First-principles data

DFT-PBEsol run on tetragonal Ti₂VC₂N in I4mm, (110) face, 8.4 Å thick film finished: surface formation energy = 1.5 J/m^2
DFT-PBEsol run on SnSi5 in P-3m1 finished: length of lattice vector a = 3.947 Å, lattice constant c = 19.68 Å
DFT-PBE run on ZrTiN2 in P3m1, neutral N interstitial, 36-atom cell, from the pure elements finished: formation enthalpy = 3.1 eV
DFT (r2SCAN) run on D019 Ti₃Ga, (0001) face, 20.7 Å thick film finished: mean nearest-neighbor separation = 2.783 Å, film thickness t from the outermost nuclear positions = 18.45 Å, minimum interatomic distance = 2.772 Å